Calculations on a Ga atom (neighbours O at 1.84, 1.84 and 1.87 Å; H at 1.56 Å; nearest metal In at 2.99 Å; 1.56 Å from the defect) at interstitial H (charge -1; as H on metal; nearest metals Ga at 1.6 Å, Ga at 2.0 Å, Ga at 2.8 Å, Zn at 3.3 Å and In at 3.4 Å) in underdense amorphous InGaZnO4 of density 4.75 g/cm³ with HSE06 ΔSCF on r2SCAN geometries (remark: not checked against measurements; a learned potential made the glass; usually not the lowest form at this charge; without the cell's charged background, about 0.2 eV higher per unit of positive charge) yield a Ga 2p binding energy relative to the average for gallium in the defect-free film of -0.34 eV.